{"compound": "AsH3/InP(110) adsorption system with a bare substrate", "system": "associative (non-dissociative) adsorption at 0.68 nm⁻²", "method": "r2SCAN+rVV10", "shortest bond from adsorbate As to surface In [Å]": 2.87, "largest Δr(As–H) upon adsorption [Å]": -0.014}